First-principles data

| formula | system | functional | remark | result |
|---|---|---|---|---|
| unsupported (010) nanosheet comprising 6 cationic layers of antipolar Pbca-HfO2 | hkl in the 10.0 × 5.2 × 5.0 Å cell setting, NH-for-O substitution at 2 per 50 Å² on each face | one-shot HSE06 on r2SCAN+rVV10 orbitals and geometries | not checked against measurements; the bare film is only metastable; sensitive to the arrangement of H | ionisation energy change ΔIE from the bare film (bulk band-edge reference, two-face average) -1.34 eV |
| F-43m phase of GaSb with Zn-for-Ga substitution at 6.25% of the Ga positions (doping level 1.1×10²¹ cm⁻³) | periodically arranged neutral impurities, cell dimensions from r2SCAN+rVV10 for the undoped crystal, no spin-orbit interaction | TASK on r2SCAN geometries | not checked against measurements | distance of the Fermi level below the top of the valence band when as many holes are added to the undoped host's rigid bands 0.415 eV; rigid-band density of states at the Fermi level of the undoped host at the same hole concentration 4.5e+21 per eV per cm³ |